1. Sm2Ir2Cu (Immm), (001) surface: r²SCAN work function 2.28 eV
2. Pd20Te7 (R-3), (01-12) surface: r²SCAN work function 4.74 eV
3. TbDy2Pd (Pnma), (031) surface: r²SCAN work function 3.33 eV
4. Y2SCl2 (R-3m), (0001) surface: r2SCAN+D4 work function 3.71 eV
5. Th2SeI2 (R-3m), (0001) surface: r2SCAN+rVV10 work function 3.31 eV
6. cubic perovskite SrNbO3, (110) surface: r²SCAN work function 2.86 eV
7. V4AlC3 MAX phase (P63/mmc), (10-12) surface: r²SCAN work function 3.80 eV
8. Fe8Al2Ge (C2/m), (40-3) surface: r²SCAN work function 4.59 eV
9. Zr2RhCu (P2_1/m), (100) surface: r2SCAN+rVV10 work function 3.80 eV
10. FeSiB (C2/m), (11-1) surface: r²SCAN work function 4.94 eV
11. HoCoGe3 (Cmmm), (101) surface, no spin: r²SCAN work function 4.00 eV
12. YNi3Si2 (C2/m), (11-3) surface: r²SCAN work function 4.27 eV
13. Ti5N2 (C2/c), (11-1) surface: r²SCAN work function 3.37 eV
14. Th6N5 (C2/m), (10-1) surface: r²SCAN work function 2.17 eV
15. Sr2CaSn2N2 (P2_1/m), (100) surface: r²SCAN work function 3.73 eV
16. Cu2Al (I4/mmm), (110) surface: r²SCAN work function 4.77 eV
17. SmAuSb2 (P4/nmm), (113) surface: r²SCAN work function 4.17 eV
18. TiVB3 (Cmcm), (151) surface: r²SCAN work function 4.22 eV
19. ScZr2N3 (I4/mmm), (110) surface: r²SCAN work function 2.02 eV
20. Fe7PtN2 (P4/mmm), (112) surface: r²SCAN work function 5.23 eV
21. Sr3Hg2 (P4/mbm), (310) surface: r²SCAN work function 2.75 eV
22. InBi (indium bismuthide) (Fm-3m), (311) surface: r2SCAN+rVV10 work function 4.16 eV
23. Ho5Tl2Sb2 (Cmce), (100) surface: r²SCAN work function 4.11 eV
24. Zn2Ti5N3 (R-3m), (01-18) surface: r²SCAN work function 3.42 eV